Simulation summary

r²SCAN gives a neutral Ca vacancy in CaNi4Sn2 (I4/mcm) (Ca-rich) a formation energy of the unrelaxed defect of 2.99 eV and a total moment difference (final − initial) of 0.0 μ_B.
r²SCAN gives substitutional As paired with a H interstitial in carbon (Fd-3m) a trap level Et − Ev (+/0) of 2.09 eV.
r2SCAN with HSE06 band edges predicts that a W vacancy defect in Aurivillius-phase Bi2W2O9 (Pbcn) has an unpaired-spin count for q = -4 of 0.00 and an unpaired-spin count for q = -6 of 0.00.
HSE06 predicts that the (100) surface of Ca3MnFe2O8 (P21) (ending in 2 O over O, from the bulk band edges) has an EA of 3.9 eV.